DFT results

At the r2SCAN+rVV10 level, the reaction SiH3(g) + Cl* → SiH3Cl(g) (abstraction by a radical) at a surface Ge atom next to Si on Cl-covered Si(001)-2×1 (2.36 nm² cell) (remark: not checked against measurements) shows an overall reaction energy, from separated reactants to separated products of -1.01 eV, a reaction energy excluding product desorption (separated reactants to adsorbed products) of -1.26 eV and a desorption energy E<sub>des</sub> (gaseous product) of 0.25 eV.
At the PBE0-D3(BJ) on r2SCAN+rVV10 geometries level, the reaction Si-Si + NH3 → Si-NH2 + H-Si of one molecule with one Si-Si bond in hydrogenated amorphous silicon carbide (SiC:H) with 42% H (modelled as Si40C44H60) (at one 2.33 Å bond picked as typical, with the attacked Si bonded to 1 H, 1 C and 2 Si, and the leaving Si to 3 C and 1 Si at angles of 99°, 103° and 114° to the bond) (remark: the same calculation in r2SCAN+rVV10 missed its lab check on reaction energies; the glass is a bond-switching model; other bonds change too) shows an energy of reaction from the separated gas molecule and glass, negative when energetically favored of 1.45 eV.
At the rev-vdW-DF2//r2SCAN+rVV10 level, the reaction N-H* + Ru(EtCp)2 → N-Ru(EtCp)* + EtCpH (Ru(EtCp)2 = bis(ethylcyclopentadienyl)ruthenium) at a full inhibitor layer of HCOOH (bound by HCOOH + NH2* → CHO2* + NH3; 4.3 per nm²), less one molecule per cell, on amorphous Si<sub>3</sub>N<sub>4</sub>, surface groups: 4.3 NH<sub>2</sub>/nm² + 4.3 NH/nm² (1.16 nm² cell) (remark: not checked against measurements; its edge-sharing tetrahedra may be unusually reactive; one patch of a glass that a learned potential made; the slab has a lower form) shows a ΔE<sub>r</sub> for forming the adsorbed products from the non-interacting reactants of 0.91 eV.
According to HSE06-D3(BJ)//r2SCAN+rVV10, the reaction [C2H3O2]* + Ru(dmpd)2 → dmpd* + [C2H3O2]Ru(dmpd) (Ru(dmpd)2 = bis(2,4-dimethylpentadienyl)ruthenium) at a full inhibitor layer of acetic acid (bound by AcOH + OH* → C2H3O2* + H2O; 0.7 per nm²) on methylated a-SiO<sub>2</sub> slab modeling SiOCH, bearing 2.8 Si-CH<sub>3</sub> groups and 1.4 OH groups per nm² (1.45 nm² cell) (remark: not checked against measurements; one patch of a glass that a learned potential made; the by-product is still bonded; the slab may have a lower form) has a reaction energy from separated reactants to an intermediate with the byproduct still bound of 1.18 eV.
According to RPBE//rev-vdW-DF2, *NH<sub>2</sub>NH → *NHNH + *H on the N/Ti-terminated TiN(100) facet (remark: not checked against measurements) has a ΔE<sub>rxn</sub> (species adsorbed separately) of 0.51 eV.
At the rev-vdW-DF2 level, *MoO<sub>2</sub>F → *MoO<sub>2</sub> + *F on Mo(110) predosed with oxygen to 10.7 atoms nm⁻² (1.12 nm² cell) (remark: this method puts whole depositions too far uphill; the layer rearranges into a higher form than its reference, and a lower one may exist; the layer has a lower arrangement that the search missed) shows a ΔE<sub>rxn</sub> (species adsorbed separately) of 1.10 eV.
According to r2SCAN+rVV10, the reaction O-H* + O-SiCl3* → (O)2SiCl2* + HCl (later ligand exchange; following O-H* + SiCl4 → O-SiCl3* + HCl; the grafted Si is bonded to one O of the surface) on (0001)-oriented α-Al<sub>2</sub>O<sub>3</sub> with a hydroxylated surface, 15.3 bridge-bonded OH per nm² (1.37 nm² cell) (remark: not checked against measurements) has a reaction energy to the separated products of 0.91 eV, a best-site reaction energy, products separated of 0.60 eV, a pre-desorption reaction energy (to adsorbed products) of 0.38 eV and a desorption energy E<sub>des</sub> (gaseous product) of 0.54 eV.
According to RPBE//r2SCAN+rVV10, the reaction SiH3(NiPr2) → SiH3* + NiPr2* (dissociative adsorption) on Ru(0001), with a quarter layer of O in hcp hollows (2×2) (1.01 nm² cell) (remark: not checked against measurements; other bonds change too) has an energy of the product relative to the separated reactants of 1.15 eV.
At the r2SCAN+rVV10 level, the etch step HF(g) → F (on 1 Ti) + H (on 1 O) (HF splitting its H-F bond, starting over Ti and O) on TiO<sub>2</sub> termination of the clean tetragonal SrTiO<sub>3</sub>(001) surface (1.21 nm² cell) (remark: not checked against measurements) shows an E(product) − E(separated reactants) of -2.02 eV.
According to r2SCAN+rVV10//rev-vdW-DF2, cyclo[C(CH<sub>2</sub>)CCHCHCH]* → cyclo[C(CH)CCHCHCH]* + H* on Al/Sc-terminated Al<sub>3</sub>Sc(111) (remark: not checked against measurements) has a ΔE<sub>rxn</sub> (species adsorbed separately) of 0.04 eV.
According to optB88-vdW//r2SCAN+rVV10, the reaction [S]* + HfCp2Cl2 → Cl* + [S]Hf(C5H5)2Cl* (HfCp2Cl2 = dichlorobis(cyclopentadienyl)hafnium) at a full inhibitor layer of butanethiol (bound by BuSH → C4H9* + S* + ½ H2; 2.7 per nm²) on clean tungsten (110) surface (1.48 nm² cell) (remark: not checked against measurements) has a ΔE<sub>r</sub> for forming the adsorbed products from the non-interacting reactants of -0.17 eV.
According to rev-vdW-DF2//r2SCAN+rVV10, the reaction Ru(tmm)(CO)3 → Ru(tmm)(CO)2* + CO (Ru(tmm)(CO)3 = tricarbonyl(trimethylenemethane)ruthenium) at a full inhibitor layer of aniline (bound by aniline + OH* → C6H6N* + H2O; 4.2 per nm²), less one molecule per cell, on a-HfO<sub>2</sub> with a surface OH coverage of 6.7 per nm² (1.19 nm² cell) (remark: not checked against measurements; one patch of a glass that a learned potential made) has an energy of the separated products relative to the separated reactants of 1.85 eV.
At the RPBE//rev-vdW-DF2 level, the formation of Ni(CH<sub>2</sub>CHCH)* and H* from Ni(CH<sub>2</sub>CHCH<sub>2</sub>)* on the Al/Ni-terminated NiAl(110) slab with Al preadsorbed at an areal density of 12.8 nm⁻² (0.94 nm² cell) (remark: this method puts whole depositions too far uphill) shows a ΔE<sub>rxn</sub> (species adsorbed separately) of 1.15 eV.
According to r2SCAN+rVV10, the reaction HfCpCl3 → Hf(C5H5)Cl2* + Cl* (opening one of the surface's Si-Si bonds; HfCpCl3 = trichloro(cyclopentadienyl)hafnium) on H-capped silicon (100)-(2×1) surface, one H on each atom of the dimers (1.18 nm² cell) (remark: not checked against measurements) has a ΔE<sub>r</sub> for forming the adsorbed products from the non-interacting reactants of 0.52 eV.
According to r2SCAN+rVV10//rev-vdW-DF2, the reaction Zn(acac)* → Zn* + acac* on Ir(111) (acac: acetylacetonate) (remark: this method puts whole depositions too far uphill) has a ΔE<sub>rxn</sub> (species adsorbed separately) of 0.34 eV.
According to HSE06-D3(BJ)//r2SCAN+rVV10, the reaction O-H* + MoO2Cl2 → O-MoO2Cl* + HCl at a full inhibitor layer of butanal (bound by butanal + H* → C4H9O*; 3.0 per nm²), less one molecule per cell, on hydroxylated m-ZrO<sub>2</sub>(-111) slab carrying 4.5 bridging OH per nm² (1.33 nm² cell) (remark: not checked against measurements; other bonds change too) has an energy of the separated products relative to the separated reactants of -0.95 eV.
According to rev-vdW-DF2, the reaction Rh(C2H5)Cl2* → RhCl2* + C2H5* on Rh(111) (remark: this method puts whole depositions too far uphill) has a ΔE<sub>rxn</sub> (species adsorbed separately) of -0.04 eV.
At the rev-vdW-DF2 level, the dissociation of adsorbed CH<sub>2</sub>OH into adsorbed CH<sub>2</sub> and OH on the Al-terminated Al<sub>3</sub>Ti(110) surface (remark: not checked against measurements) shows a ΔE<sub>rxn</sub> (species adsorbed separately) of -1.44 eV.
At the RPBE//rev-vdW-DF2 level, the elementary step Ta(NH<sub>3</sub>)Br<sub>3</sub>* → Ta(NH<sub>3</sub>)Br<sub>2</sub>* + Br* on the N-terminated (10-11) surface of ε-phase TaN (remark: this method puts whole depositions too far uphill) shows a ΔE<sub>rxn</sub> (species adsorbed separately) of -0.61 eV.
At the r2SCAN+rVV10//rev-vdW-DF2 level, NbCl<sub>5</sub>(a) → NbCl<sub>4</sub>(a) + Cl(a) on the Si-terminated (10-12) face of NbSi<sub>2</sub> (remark: this method puts whole depositions too far uphill) shows a ΔE<sub>rxn</sub> (species adsorbed separately) of -0.74 eV.
According to rev-vdW-DF2, dissociation of adsorbed CH<sub>3</sub>CH(CH<sub>3</sub>)NH into CH<sub>3</sub>CH(CH<sub>3</sub>)N* and H* on Al-terminated θ-CuAl<sub>2</sub>(001) (remark: not checked against measurements) has a ΔE<sub>rxn</sub> (species adsorbed separately) of -0.17 eV.
According to RPBE//rev-vdW-DF2, the formation of MoO(NH)Cl<sub>3</sub>* and HCl* from MoO(HCl)(NH)Cl<sub>3</sub>* on the Mo/N-terminated (001) facet of β-phase Mo<sub>2</sub>N (remark: this method puts whole depositions too far uphill) has a ΔE<sub>rxn</sub> (species adsorbed separately) of -1.42 eV.
According to optB88-vdW//rev-vdW-DF2, the CH<sub>3</sub>NCH<sub>2</sub>O + O → CH<sub>3</sub>NCHO + OH reaction with all species adsorbed on Cu(111) (remark: not checked against measurements) has a ΔE<sub>rxn</sub> (species adsorbed separately) of -1.30 eV.
According to RPBE//rev-vdW-DF2, dissociation of adsorbed cyclo[CH(SiI)CHCHCHCH] into adsorbed Cp and adsorbed SiI on Si-terminated C54-TiSi<sub>2</sub>(111) (remark: not checked against measurements; the surface itself rearranges) has a ΔE<sub>rxn</sub> (species adsorbed separately) of -0.08 eV.